When the calcium molybdenum nitride Ca3MoN4 (space group Pnma) is calculated with r2SCAN, the electric field gradient (EFG) Vzz at molybdenum nuclei is -3.03 ×10²¹ V/m², the (Vxx − Vyy)/Vzz at the Mo site is 0.44, the absolute value of eQV_zz/h at the molybdenum nucleus is 1.61 MHz and the highest Mo NQR frequency is 0.467 MHz.
When ScZrAg6 intermetallic (space group C2/m) is calculated with r2SCAN, the electric field gradient (EFG) Vzz at scandium nuclei is 2.13 ×10²¹ V/m², the (Vxx − Vyy)/Vzz at the Sc site is 0.04, the absolute value of eQV_zz/h at the scandium nucleus is 11.3 MHz, the highest Sc NQR frequency is 2.43 MHz, the electric field gradient (EFG) Vzz at zirconium nuclei is 5.53 ×10²¹ V/m² and the (Vxx − Vyy)/Vzz at the Zr site is 0.06.
We ran r2SCAN on potassium metagermanate (space group Cmc2_1) and found that its electric field gradient (EFG) Vzz at potassium nuclei is -0.88 ×10²¹ V/m², its (Vxx − Vyy)/Vzz at the K site is 0.74, its absolute value of eQV_zz/h at the potassium nucleus is 1.28 MHz, its highest K NQR frequency is 0.694 MHz, its electric field gradient (EFG) Vzz at germanium nuclei is -12.0 ×10²¹ V/m² and its (Vxx − Vyy)/Vzz at the Ge site is 0.65.
We ran r2SCAN on the niobium vanadium telluride Nb2VTe4 (space group C2/m) and found that its electric field gradient (EFG) Vzz at niobium nuclei is -2.68 ×10²¹ V/m², its (Vxx − Vyy)/Vzz at the Nb site is 0.29, its absolute value of eQV_zz/h at the niobium nucleus is 20.8 MHz, its highest Nb NQR frequency is 3.44 MHz, its electric field gradient (EFG) Vzz at vanadium nuclei is -0.45 ×10²¹ V/m² and its (Vxx − Vyy)/Vzz at the V site is 0.13.